Q: What does HSEsol give for an Au-on-Hf substitution in baddeleyite-type HfO2 (lowest-energy configuration for each charge state) (remark: not checked against measurements)?
A: The lowest principal value of the elastic dipole (positive if it expands the crystal) (charge -1, Fermi level at the valence band top) is 2.0 eV, the middle principal value of the elastic dipole (positive if it expands the crystal) (charge -1, Fermi level at the valence band top) is 6.9 eV and the highest principal value of the elastic dipole (positive if it expands the crystal) (charge -1, Fermi level at the valence band top) is 11.7 eV.

Q: What does rev-vdW-DF2 give for CH3C adsorbed on the Ir(211) surface?
A: The net Bader charge on the adsorbate is -0.25 e, the work function change on adsorption (one adsorbate per 1.09 nm²) is -0.39 eV and the highest harmonic wavenumber of the adsorbate is 2990 cm-1.

Q: What does PBE0-D3(BJ)//ωB97X-D3(BJ) give for the gas-phase ion-pair formation e⁻ + GeMe3(CH2Ph) → GeMe2(CH2Ph)⁺ + CH3⁻ + e⁻ (remark: not checked against measurements)?
A: The thermochemical threshold energy at 0 K is 9.35 eV.

Q: What does RPBE ΔSCF on r2SCAN+rVV10 geometries give for an O atom (in C4H10AlO; bonded to C and Al, and to Mo of the surface) of reacted AlMe2(OiPr) (split into C4H10AlO (on Mo and O) and CH3 (on Mo)) on Mo(110) with half a monolayer of O adsorbed at three-fold hollows in a (2×1) pattern (adsorbed at a surface density of 0.89 × 10¹⁴ per cm²) (remark: its lab check passed, but had no case like this; other products may be lower)?
A: The core-level O 1s binding energy (from the Fermi level, calibrated to one measured line) is 531.67 eV.